{"formula": "cesium tetraiodoaluminate", "sg": "P2_1/c, No. 14", "xc": "HSE06", "computed E_g (direct) [eV]": 4.81, "density [g/cm3]": 3.40}
{"formula": "β-cristobalite-type germania", "sg": "I-42d, No. 122", "xc": "r2SCAN", "computed E_g (direct) [eV]": 4.69, "expt.": "GeO2 (rutile, P42/mnm): band gap 4.68 eV"}